{"formula": "CF2C(O)CC(CF3)O* on Al/Cu-terminated η2-CuAl(001), Miller indices in the b < c < a setting", "xc": "rev-vdW-DF2", "remark": "this method missed its lab check", "formation energy (against H2O(g), CH4(g), HF(g) and H2(g)) [eV]": 7.58}
{"formula": "amorphous indium-gallium oxide (1:2 In:Ga)", "case": "Ga atom (bonded to 4 O; 3.79 Å from the defect) at an O vacancy (charge 0; the missing O was bonded to 2 In and 2 Ga; nearest metals Ga at 1.5 Å, In at 1.8 Å, In at 2.2 Å, Ga at 2.5 Å and Ga at 3.7 Å)", "xc": "r²SCAN", "remark": "not checked against measurements; a learned potential made the glass; with the core hole its sign may differ", "initial-state Ga 1s binding-energy shift (relative to its element's mean in the defect-free film) [eV]": 0.24, "initial-state Ga 1s binding-energy shift (relative to the same atom without the defect) [eV]": -0.17}
{"formula": "SiO2(101) (α-cristobalite, 4.9 single silanols/nm²)", "case": "band of the Si-O stretch of OH bonded to Si (mixed with the bend of OH bonded to Si; motion of the slab's own bonds; 5 modes per cell) at the reacting site before the step O-H* + Hf(OEt)4 → O-Hf(OEt)3* + EtOH, 1.6 nm² supercell", "xc": "rev-vdW-DF2", "remark": "such values missed their lab check in r2SCAN+rVV10", "harmonic wavenumber (intensity-weighted mean) [cm-1]": 894}
{"formula": "gas-phase addition Mo((CH3)3CN)2Cl2 + BCl3 → Mo(BCl2NC(CH3)3)((CH3)3CN)Cl3", "xc": "transition-state theory with Eckart tunneling on PBE0-D3(BJ)//ωB97X-D3(BJ)", "remark": "not checked against measurements; may be far slower at low pressure", "log10 of the rate constant in cm³ molecule⁻¹ s⁻¹ (100 °C, high-pressure limit)": -18.5, "log10 of the rate constant in cm³ molecule⁻¹ s⁻¹ (200 °C, high-pressure limit)": -18.0, "log10 of the rate constant in cm³ molecule⁻¹ s⁻¹ (300 °C, high-pressure limit)": -17.7, "log10 of the rate constant in cm³ molecule⁻¹ s⁻¹ (400 °C, high-pressure limit)": -17.4}
{"formula": "InGaZnO4 in the amorphous phase", "case": "Ga atom (bonded to 4 O; 2.80 Å from the defect) at an O vacancy holding one H (charge -1; as H on metal; the missing O was bonded to 1 In, 2 Ga and 1 Zn; nearest metals Ga at 1.5 Å, Zn at 1.7 Å, In at 2.4 Å, Ga at 2.5 Å and Ga at 2.9 Å)", "xc": "r²SCAN", "remark": "such values missed their lab check; a learned potential made the glass; it may ionize in a larger cell; metals trap two of the electrons, and in HSE06 such forms are almost never as stable as charge +1", "quadrupole coupling C_Q of ⁷¹Ga [MHz]": -13.2, "field-gradient asymmetry η": 0.78}
{"formula": "vacant O site in amorphous Sn–Zn oxide (Sn:Zn = 1:2)", "case": "24 sampled electron trap sites, EF at the CBM", "xc": "HSE06 (relaxed in HSE06)", "remark": "a learned potential made the glass; not checked against measurements", "share of sites whose stable charge is 0 [%]": 58, "share of sites whose stable charge is +2 [%]": 42}
{"formula": "aminated monoclinic HfO2(001), with 3.8 bridging NH2 and 3.8 bridging OH per nm²", "case": "C atom (bonded to 3 H and C) of intact adsorbed EtOH, coverage 0.95 per nm²", "xc": "HSE06 ΔSCF on r2SCAN+rVV10 geometries", "remark": "its lab check passed, but had no case like this; the surface is metastable, as it has a lower form", "core-level C 1s binding energy (from the vacuum level of the adsorbate-free surface, calibrated to one measured line) [eV]": 290.51}
{"formula": "m-ZrO2", "case": "Pd_{Zr} center, total magnetization (μB): 0 for q = -2, 1 for q = -3", "xc": "HSE06", "transition level above valence band (-2/-3) [eV]": 4.20, "transition level below conduction band (-2/-3) [eV]": 1.09}
{"formula": "diffusion of subsurface N toward the Rh(100) surface", "case": "nitrogen overlayer of 5.2 atoms/nm² (3 per cell), most loosely bound atom migrating from its most stable interstitial site in the top 2.15 Å to its most stable adsorption site, others left adsorbed", "xc": "RPBE + harmonic transition-state theory on rescaled rev-vdW-DF2 geometries and vibrations", "remark": "not checked against measurements", "log10 of the rate constant in s⁻¹ (200 °C)": 12.0, "log10 of the rate constant in s⁻¹ (300 °C)": 12.2, "log10 of the rate constant in s⁻¹ (400 °C)": 12.4}
{"formula": "reaction Ru(dmbd)(CO)3* → Ru(dmbd)(CO)2* + CO* on Al-terminated RuAl(100) precovered with 14.9 Al per nm²", "case": "1.61 nm² cell, dmbd: 2,3-dimethylbutadiene", "xc": "harmonic transition-state theory on rev-vdW-DF2", "remark": "this method missed its lab check on clean surfaces' barriers; the saddle has no imaginary mode on a rigid slab; the surface itself rearranges; the layer is metastable; the saddle is mainly another motion than the bond's breaking; may be too fast, as any rise to the separated fragments isn't counted", "log10 of the reaction probability per collision from the gas (300 °C)": 0.0}
{"formula": "gas-phase oxidative addition Mo(EtCp)2 + NH3 → MoH(EtCp)2(NH2)", "xc": "PW6B95-D3(BJ)//ωB97X-D3(BJ)", "remark": "the same calculation in ωB97M-V missed its lab check on activation energies", "activation enthalpy at 298 K (from separated reactants, singlet path) [kJ/mol]": 59.2}
{"formula": "a-In–Ga–Zn–O with cation ratio In:Ga:Zn = 1:3:2", "case": "O atom (bonded to 2 Ga and 1 Zn; 3.01 Å from the defect) at an O vacancy (charge +2; the missing O was bonded to 2 Ga and 1 Zn; nearest metals Ga at 1.9 Å, Zn at 2.6 Å, Ga at 2.6 Å, Ga at 3.3 Å and Zn at 3.4 Å)", "xc": "LAK on r2SCAN geometries", "remark": "such values missed their lab check; a learned potential made the glass", "quadrupole coupling C_Q of ¹⁷O [MHz]": 3.84}
{"formula": "fluorine incorporated in place of oxygen in an amorphous oxide of In, Ga and Zn in the atomic ratio 1:2:1", "case": "at an O site with original bond lengths of 1.84 and 1.87 Å (Ga–O) and 2.33 Å (Zn–O)", "xc": "HSE06", "remark": "a learned potential made the glass; not checked against measurements; one site in one model", "Fermi level, counted upwards from the conduction band minimum, at which the ion takes two electrons and parts into a neutral O vacancy and a distant ion (charge +1) [eV]": 0.57}
{"formula": "pristine Pt(111)", "case": "Cl atom (in Cl3MoO; bonded to Mo, and to Pt of the surface; one of 2 alike) of the adsorbed product of the step MoOCl4 → MoOCl3* + Cl*, 0.94 nm⁻² coverage", "xc": "r2SCAN ΔSCF on r2SCAN+rVV10 geometries", "remark": "not checked against measurements; the program warned about the relaxation's electronic state; the product may have lower forms", "core-level Cl 2p3/2 binding-energy shift (relative to Cl bonded to Mo in gaseous MoOCl4, after adding the adsorbate-free surface's work function) [eV]": -1.95, "initial-state part of the Cl 2p3/2 shift (relative to Cl bonded to Mo in gaseous MoOCl4, after adding the adsorbate-free surface's work function) [eV]": 0.51, "final-state (screening) part of the Cl 2p3/2 shift (relative to Cl bonded to Mo in gaseous MoOCl4, after adding the adsorbate-free surface's work function) [eV]": -2.46}
{"formula": "the gas-phase protolysis SiBr2I2 + HI → SiBrI3 + HBr", "xc": "PBE0-D3(BJ)//ωB97X-D3(BJ)", "reaction enthalpy at 298 K [kJ/mol]": 6.9}
{"formula": "hydroxylated α-Al2O3(0001), with 15.3 bridging OH per nm²", "case": "band of the C-H stretch of CH bonded to two C and Ru (the lower in wavenumber of 2 such; 3 modes per cell) at the reacting site after the step Ru(chd)(CO)3 → Ru(chd)(CO)2* + CO (chd = 1,3-cyclohexadiene), 1.4 nm² cell", "xc": "r2SCAN+rVV10", "remark": "such values missed their lab check in r2SCAN+rVV10; the product may have lower forms", "harmonic wavenumber of the band's lowest mode [cm-1]": 3109, "harmonic wavenumber of the band's highest mode [cm-1]": 3124}
{"formula": "potassium interstitial in amorphous Y2Si2O7", "case": "εF = Eg/2, referenced to the VBM", "xc": "r²SCAN", "remark": "not checked against measurements; a learned potential made the glass", "most stable charge state [e]": 1}
{"formula": "bare Mo(110) surface", "case": "band of the Mo-O stretch of O bonded to C and three Mo (the higher in wavenumber of 2 such; one mode per cell) at the reacting site before the step OMe* → O* + CH3* (earlier: OMe is adsorbed alone), 1.1 nm² supercell", "xc": "PBEsol", "mean length of the stretching bonds [Å]": 2.118}
{"formula": "(001)-oriented polar orthorhombic Hf0.5Zr0.5O2 (space group Pca2_1) between short-circuited (110)-oriented tungsten electrodes", "case": "8 cation planes thick, ordered alloy, bcc W strained to fit the film, abrupt single-domain model, polarization counted from cubic fluorite, with Sr in place of all the outermost cations and 1 O removed for each outermost cation at its top interface, polarized away from the top interface", "xc": "r2SCAN+rVV10", "remark": "not checked against measurements", "out-of-plane electric field in the film (negative if it opposes the polarization) [MV/cm]": 5.9}
{"formula": "a bilayer of GaSe-type GaInSe2 (Se-Ga-In-Se from the bottom) on GaSe-type GaInSe2 (Se-In-Ga-Se from the bottom) sliding from AbbA BccB to AbbA CaaC stacking", "case": "sites lettered from the bottom, anions in capitals", "xc": "HSE06-D3(BJ) on r2SCAN+rVV10 geometries", "remark": "not checked against measurements", "change in the electrostatic potential step (vacuum above minus below) [mV]": 24.1, "switchable 2D polarization (half the magnitude of the change in the vertical dipole per area) [pC/m]": 0.107}
{"formula": "otherwise H-passivated C(110) diamond surface", "case": "reaction BH3(g) → BH2* + H* (dissociative adsorption) at two bonded surface atoms (bare C and bare C), surface cell area 1.07 nm²", "xc": "ωB97M-V//r2SCAN+rVV10", "remark": "r2SCAN+rVV10 missed its lab check on barriers", "activation barrier (from the adsorbed state) [eV]": 0.04, "transition-state energy (relative to the separated reactants) [eV]": -1.44, "reverse barrier [eV]": 1.93}
{"formula": "the reaction Al(N(CH3)2)3* → Al(N(CH3)2)2* + N(CH3)2* on Al/Ni-terminated NiAl(110) precovered with 1.2 iPr-amd per nm²", "case": "1.64 nm² cell, iPr-amd: N,N'-diisopropylacetamidinate", "xc": "harmonic transition-state theory on rev-vdW-DF2", "remark": "this method missed its lab check on clean surfaces' barriers; may be too fast, as any rise to the separated fragments isn't counted", "log10 of the forward rate constant in s⁻¹ (200 °C)": 4.7, "log10 of the forward rate constant in s⁻¹ (300 °C)": 6.2, "log10 of the forward rate constant in s⁻¹ (400 °C)": 7.3}
{"formula": "decomposition of surface-bound Al(CH3)2Cl to surface-bound Al(CH3)2 and Cl on Al-terminated Al3Ti(110) bearing an Cl precoverage of 10.0 per nm²", "case": "1.4 nm² surface supercell", "xc": "harmonic transition-state theory on rev-vdW-DF2", "remark": "this method missed its lab check on clean surfaces' barriers; the surface itself rearranges; counts from the reactant's rearranged layer; may include a further rebuilding of the surface; may be too fast, as any rise to the separated fragments isn't counted", "log10 of the reaction probability per collision from the gas (300 °C, if the layer doesn't block it)": -29.5}
{"formula": "gas-phase dissociative ionization e⁻ + Ti(NMe2)(OH)2 → Ti(OH)2 + NMe2⁺ (rearranged) + 2 e⁻", "xc": "B2GP-PLYP-D3(BJ)//ωB97X-D3(BJ)", "remark": "not checked against measurements", "thermochemical threshold energy at 0 K [eV]": 9.27}